Computed values

## wolframite indium niobate, titanium substituting for niobium
HSE06 results
transition level ε(+1/+3) measured from the VBM: 0.86 eV
transition level ε(+1/+3) measured down from the CBM: 4.01 eV
transition level ε(-1/+1) measured from the VBM: 1.27 eV
transition level ε(-1/+1) measured down from the CBM: 3.60 eV

## MgHgCd2S4 (I-42m), N on S's site
HSE06 results
transition level ε(+2/+3) measured from the VBM: 0.13 eV
transition level ε(+2/+3) measured down from the CBM: 2.08 eV
transition level ε(+1/+2) measured from the VBM: 0.47 eV
transition level ε(+1/+2) measured down from the CBM: 1.75 eV
transition level ε(-1/+1) measured from the VBM: 0.93 eV
transition level ε(-1/+1) measured down from the CBM: 1.29 eV